Calculated properties

DFT-r2SCAN run on cubic SnLu3O (Pm-3m) finished: enthalpy of formation = -1.43 eV/atom
DFT-r2SCAN run on Cd4Zn11TiSe16 (I-42m) finished: enthalpy of formation = -0.81 eV/atom
DFT-r2SCAN run on monoclinic ZrSc8N6 (C2/m) finished: enthalpy of formation = -1.71 eV/atom
DFT-r2SCAN run on LuAu2In (Fm-3m) finished: enthalpy of formation = -0.73 eV/atom
DFT-HSE06 run on tetragonal bismuth copper oxysulfide (BiCuOS) (P4/nmm) finished: enthalpy of formation = -0.70 eV/atom
DFT-r2SCAN run on monoclinic Mn7Zr6 (C2/m) finished: enthalpy of formation = -0.10 eV/atom
DFT-r2SCAN run on trigonal HoLi3P2 (P-3m1) finished: enthalpy of formation = -1.16 eV/atom
r2SCAN+rVV10 run on AuIn15As16 (I-43m) finished: enthalpy of formation = -0.29 eV/atom